Computed values

We ran HSE06+D3 on a nanosheet of rhombohedral As₂Te₃ (3-layer) and found that its cleavage energy is 0.3 J/m².
When the (010) facet of Al2 Au1 Zr1 [#63] (d_slab = 15.3 Å) is calculated with rMS-RPBEl, the electronic DOS in a window of about ±0.2 eV centered on the Fermi energy is 0.601 states/eV per atom.
We ran HSE06 on Al1 Fe1 Mn1 [#129] and found that its net spin moment is 2.2 μB/atom.
When neutral Ru_Zn in Cu3 Ru1 Zn4 [#123] (supercell size: 32 atoms) is calculated with r2SCAN, the electronic DOS in a window of about ±0.4 eV centered on the Fermi energy is 0.396 states/eV per atom.
We ran MACE-MPA-0 (machine-learned potential) on Ag2 Cu1 In4 [#12] and found that its bulk modulus B is 51 GPa.
When Sb_Te (next to 3 Hg and 1 Zn) in Hg2 S3 Te1 Zn2 [#6] (substitution level 1/4) is calculated with OFR2 (remark: doubtful), the net μ_spin per cell is 0.185 Bohr magnetons and the largest local spin magnetic moment μ_spin is 0.034 Bohr magnetons.
When P substituting for Si (site 1 of 3) in Ge7Si3 [Cm] (1 in 9) is calculated with HSE06, the calculated widest band gap in the vicinity of the Fermi level is 0.890 eV and the calculated ε(lowest unoccupied) − ε(highest occupied) is 0.000 eV.
When the (11-20) facet of Co1 Ni2 Ru1 [#187] (d_slab = 6.4 Å) is calculated with r2SCAN, the net spin moment is 1.1 μB/atom.
We ran LDA on a nanosheet of 4H-PbI₂ (3-layer) and found that its electron affinity is 4.3 eV.
We ran HSEsol on Ta_Nb in Nb1 Ni1 Ru2 [#123] (substitution level 1/8) and found that its electronic DOS in a window of about ±0.4 eV centered on the Fermi energy is 0.562 states/eV per atom.
We ran r2SCAN+D3(BJ) on N_O (site 2 of 6) in O6 Sc3 Zr1 [#11] (substitution level 1/24) and found that its substitution energy E_sub is 2.9 eV.
When S_N (next to 1 Hf and 5 Zr) in Hf1 N2 Zr3 [#38] (substitution level 1/8) is calculated with PBEsol, the substitution energy E_sub is 1.3 eV.
When Cr substituting for Ti in L12 TiPt3 [Pm-3m] (1 in 8) is calculated with LDA (remark: doubtful), the substitution energy E_sub is 2.7 eV.
When neutral V_U in K2 O4 U1 [#139] (supercell size: 35 atoms) is calculated with PBEsol, the calculated widest band gap in the vicinity of the Fermi level is 1.490 eV and the calculated ε(lowest unoccupied) − ε(highest occupied) is 0.000 eV.
We ran HISS on the (100) facet of Cd3 Mg2 S3 Se2 [#44] (d_slab = 4.2 Å) and found that its ionisation energy is 6.7 eV.
When Mg1 O6 Ti2 Zn1 [#146] is calculated with PBEsol, the Debye temperature from elastic wave velocities is 623.4 K.
We ran r2SCAN on Cu1 La1 Pd1 Sb2 [#67] and found that its a-axis length is 6.563 angstrom, its unit-cell parameter b is 6.570 angstrom and its unit-cell parameter c is 10.39 angstrom.
When a nanosheet of Co1 I1 Te1 [#12] (layer number N = 1) is calculated with r2SCAN+rVV10, the calculated VBM–CBM gap is 1.0 eV.
We ran r2SCAN+rVV10 on a nanosheet of I6 In2 Zr1 [#148] (3-layer) and found that its ionisation energy is 5.7 eV.
We ran vdW-DF3-opt2 on the (001) facet of C1 Hf2 Ni1 [#63] (d_slab = 8.4 Å) and found that its electronic DOS in a window of about ±0.2 eV centered on the Fermi energy is 0.732 states/eV per atom.
When Ge_Si in Hf6 Ni1 Si2 [#189] (substitution level 1/6) is calculated with SG4, the electronic DOS in a window of about ±0.4 eV centered on the Fermi energy is 0.878 states/eV per atom.
When In2 Mo1 O8 Sn1 [#65] is calculated with PBEsol, the hole effective mass m_h* harmonically averaged over directions is 1.807 m_e, the shear modulus (VRH average) is 70.67 GPa, the Young's modulus (Voigt–Reuss–Hill average) is 186.9 GPa, the Poisson's ratio from the Hill-averaged bulk and shear moduli is 0.322 and the isotropic aggregate V_P is 6.484 km s⁻¹.
We ran PET-OMat-S (machine-learned potential) on the (001) facet of C3 Mn1 Sc3 [#63] (d_slab = 7.0 Å) and found that its surface energy is 1.3 J/m².
When a neutral Cr-on-Fe antisite in CrFe2Pt9 [P4/mmm] (48-atom cell) is calculated with PBEsol (remark: not the ground state), the electronic DOS in a window of about ±0.4 eV centered on the Fermi energy is 1.147 states/eV per atom, the spin polarization near E_F is 1.55 %, the net μ_spin per cell is 44.45 Bohr magnetons and the largest local spin magnetic moment μ_spin is 3.332 Bohr magnetons.
We ran PBEsol on Ag_Ta in Mo1 N1 Ta1 [#129] (substitution level 1/8) and found that its substitution energy E_sub is 4.3 eV.
We ran r2SCAN on the (101) facet of Cu4 Ni2 Y1 [#139] (d_slab = 3.8 Å) and found that its vacuum work function is 4.7 eV.
When Ag substituting for Ir in ScHfIr2 [P4/mmm] (1 in 16) is calculated with r2SCAN, the substitution energy E_sub is 1.8 eV.
We ran HSE06 on the (010) facet of Ni1 O6 V2 [#38] (d_slab = 8.0 Å) and found that its ionisation energy is 8.1 eV.
We ran r2SCAN on a neutral Ge vacancy in Sn2GeTe4 [P-1] (35-atom cell) and found that its electronic DOS in a window of about ±0.4 eV centered on the Fermi energy is 0.381 states/eV per atom.
When a neutral N vacancy (site 3 of 4) in Zr7TaC4N4 [Pm] (32-atom cell, from the pure elements) is calculated with PBEsol, the formation enthalpy is 2.5 eV.
When a nanosheet of Bi2 Sb2 Se3 Te3 is calculated with WC, the electron affinity is 4.9 eV.
When the (100) surface of MgInAl [P4/nmm] (9.3 Å film) is calculated with LDA, the calculated VBM–CBM gap is 0.0 eV.